fragmentation of Ru(10-11)-bound SiN(C(CH3)(NCH3))(CH3) into adsorbed atomic silicon and adsorbed N,N'-dimethylacetamidinate (Me-amd), Me-amd: N,N'-dimethylacetamidinate / optB88-vdW//rev-vdW-DF2 (remark: the same calculation in rev-vdW-DF2 missed its lab check) / transition-state energy relative to the adsorbed reactant 0.63 eV
the reaction N2H4* → 2 NH2* on Mo(110) precovered with 2.7 CH2CHCH2 per nm², 1.12 nm² cell / optB88-vdW//rev-vdW-DF2 (remark: the same calculation in rev-vdW-DF2 missed its lab check on clean surfaces' barriers) / transition-state energy relative to the adsorbed reactant 0.10 eV / reverse activation energy relative to the separately adsorbed products 3.14 eV / coverage-induced shift of the transition-state energy from its clean-surface value, both relative to the gas phase 0.43 eV
the reaction CCHOH* → CCHO* + H* on Ir(111) / optB88-vdW//rev-vdW-DF2 (remark: the same calculation in rev-vdW-DF2 missed its lab check) / transition-state energy relative to the adsorbed reactant 0.55 eV
the reaction CH2NH2* → CH2* + NH2* on Al/Ni-terminated NiAl(110) / RPBE//rev-vdW-DF2 / transition-state energy relative to the adsorbed reactant 1.22 eV
elementary step MoO2I2* → MoO2I* + I* on Si-terminated MoSi2(10-11) (hexagonal phase) / r²SCAN+rVV10//rev-vdW-DF2 (remark: the same calculation in rev-vdW-DF2 missed its lab check; it probably has a faster way to split) / transition-state energy relative to the adsorbed reactant 0.03 eV / energy of the activated complex relative to the reactant in the gas phase -4.03 eV
reaction Rh(cyclo[CH2CHCHCHCHCH])(EtCp)* → Rh(EtCp)* + cyclo[CH2CHCHCHCHCH]* on Rh(211) / optB88-vdW//rev-vdW-DF2 (remark: the same calculation in rev-vdW-DF2 missed its lab check; a bond is so stretched that an adsorbate may be little more than its pieces) / transition-state energy relative to the adsorbed reactant 0.25 eV
bond scission in adsorbed SiF2I yielding SiFI* + F* on the Ni/Si termination of NiSi(010) (Miller indices for b < a < c) / rev-vdW-DF2 (remark: this method missed its lab check) / transition-state energy relative to the adsorbed reactant 0.41 eV